Computed values

Within the study of doping limits (r2SCAN, against HSE06's band edges), In1 S6 Sc3 (space group R3, no. 146) is found to have an n-type doping limit below the conduction band minimum of 0.10 eV, a p-type doping limit relative to the valence band maximum of 0.70 eV and a larger of the n-type and p-type doping limits of 0.70 eV.

Experiment gives Ba1 Bi1 O3 (orthorhombic) a density of 7.88 g/cm³. Ba1 Bi1 O3 (space group P-1, no. 2) was studied in DFT-PBEsol, where its density equals 7.55 g/cc and its energy relative to competing phases equals 61 meV per atom.

Within r2SCAN+rVV10, the Cs2 Ge1 Mg1 Se2 Te2(110) surface (space group P-42<sub>1</sub>m, no. 113) is found to have an E<sub>vac</sub> − E<sub>VBM</sub> (semilocal DFT) of 3.21 eV and a semilocal electron affinity χ = E<sub>vac</sub> − E<sub>C</sub> of 1.64 eV.

Cu2 K2 O4 Sn1 (space group C2/c, no. 15) was studied in DFT (r2SCAN), where its formation energy from the elements equals -1.28 eV atom⁻¹.